Compound, Symmetry, Functional, Result
Fr2LiCrCl6, P-3m1, HSE06, maximum absolute site-projected moment within Cr spheres 2.77 μ_B
ZrBeHg, Cmcm, r2SCAN, nearest-neighbour Be–Be distance 2.12 angstrom; nearest-neighbour Be–Hg distance 2.50 angstrom; nearest-neighbour Zr–Be distance 2.64 angstrom
Pd3AgB, Amm2, r2SCAN, palladium 4d occupation number per atom 9.3; occupied Pd 4d band centre relative to E_F -3.16 eV; silver 4d occupation number per atom 9.8; occupied Ag 4d band centre relative to E_F -4.48 eV; boron 2p occupation number per atom 2.3; occupied B 2p band centre relative to E_F -5.09 eV
Cs3Cu2CdCl9, C2/m, r²SCAN+U+rVV10, average atomic basin volume of cesium from Bader analysis 34.2 Å^3; average atomic basin volume of copper from Bader analysis 11.2 Å^3; average atomic basin volume of cadmium from Bader analysis 15.7 Å^3; average atomic basin volume of chlorine from Bader analysis 27.8 Å^3